DFT results

When TiTaH4 in I41/amd is calculated with r2SCAN meta-GGA, the highest vibration at Γ, without the longitudinal shift is 1495 cm⁻¹, the lowest optical vibration is 127 cm⁻¹ and the frequency of H in step with its own copies is 1278 cm⁻¹.